Calculated properties

At the r2SCAN level, Si at the (21-31) twin boundary in hcp Ru (substituting for Ru 1.3 Å from the boundary plane, one solute atom per 0.93 nm²) (remark: this method missed its lab check) shows a segregation energy relative to a substitutional site in bulk Ru (negative = favorable segregation) of -1.13 eV.